Calculations on Pd2Cd3In3 (Amm2) with SCAN yield a density of states within about 0.4 eV of the Fermi level of 0.298 states/eV per atom.
With N12, we obtain for tetragonal ScRu2Ga2 (P4/mbm) a density of states within about 0.4 eV of the Fermi level of 0.437 states/eV per atom.
With SOGGA, we obtain for monoclinic Ca3Mg7Zn4 (C2/m) a density of states within about 0.4 eV of the Fermi level of 0.555 states/eV per atom.
With PBEsol, we obtain for the (100) surface of CaNiO3 (I4/mcm) (5.0 Å film) a work function of 5.81 eV.
Calculations on a free-standing 2D crystal of monoclinic LiScI4 (C2/m) (thickness 1 layer) with TM yield a calculated band gap of 1.73 eV.
Calculations on the tetragonal La2AsSb(1 1 0) surface (P4/mmm) (12.6 Å thin film) with r2SCAN yield a surface energy of 0.54 J/m².
Calculations on a germanium substitutional on tin in stannite-type Cu2HgSnTe4 (on 1 of 4 sublattice sites) with PBE0 yield a calculated widest gap near the Fermi level of 0.904 eV and a calculated gap between filled and empty levels of 0.904 eV.
With HSE06, we obtain for orthorhombic InAlS2 (Pnma) a calculated widest gap near the Fermi level of 1.380 eV and a calculated gap between filled and empty levels of 1.380 eV.
With EAM (force field), we obtain for the tetragonal Ag5Cu(1 1 0) surface (P4/mmm) (4.0 Å thin film) a surface energy of 1.07 J/m².
With HSE06, we obtain for Al substituting for Y (site 2 of 2) in Gd3YO6 (R-3) (1 in 4) (remark: doubtful: it includes the strain energy of another functional's geometry) a substitution energy of 2.64 eV.
Calculations on a neutral vacancy on the nickel sublattice (site 1 of 3) in hexagonal VNi7 (P-6m2) (supercell of 24 atoms) with PBEsol yield a density of states within about 0.4 eV of the Fermi level of 1.474 states/eV per atom, a spin polarisation near the Fermi level of -7.34 %, a net spin moment of the cell of 1.389 μB and a largest spin moment on one atom of 0.188 μB.
With PBEsol, we obtain for the trigonal SrMg2P2O8(10-11) surface (P-3) (3.9 Å thin film) an ionization potential of 6.58 eV.
Calculations on a neutral bismuth-on-zirconium antisite (site 1 of 2) in orthorhombic Zr3Ni4Bi2Sb2 (Fmm2) (supercell of 33 atoms) with r2SCAN yield a mean outward shift of the defect site's first shell of neighbours of 0.041 Å and a largest shift of a host atom of 0.120 Å.
With r2SCAN, we obtain for Pt3PdCo2Si6 (Pmm2) an elastic Debye temperature of 400.7 K.
Calculations on the tetragonal Mg4Pd5Cu(1 1 0) surface (P4/mmm) (8.9 Å thin film) with r2SCAN yield a surface energy of 1.26 J/m².
Calculations on a cadmium substitutional on silver in orthorhombic Pd5Au2Ag (Pbam) (on 1 of 4 sublattice sites) with r2SCAN yield a substitution energy of -1.03 eV.